Al (Fm-3m), randomly placed Co atoms on Al sites, 2.9 per 100 lattice sites, begun with parallel moments
functional: DFT (PBEsol)
typical nearest-neighbour Co–Co separation: 4.32 Å
typical separation of Co from its nearest Al neighbour: 2.65 Å
typical nearest-neighbour Al–Al separation: 2.79 Å